First-principles data

crystal; case; method; remark; mean Bader net atomic charge on terbium [e]; mean Bader net atomic charge on hafnium [e]; mean Bader net atomic charge on zirconium [e]; mean Bader net atomic charge on oxygen [e]
tetragonal (P42/nmc) Hf0.5Zr0.5O2 with Tb on 18.8% of the cation sites and compensating vacancies on 4.69% of the O sites; stress-free, one quasi-random Hf13Zr13Tb6O61 cell; r2SCAN+rVV10; "the tetragonal cell is distorted, and is tetragonal only on average; nearer to cubic than to tetragonal"; 2.22; 2.73; 2.69; -1.37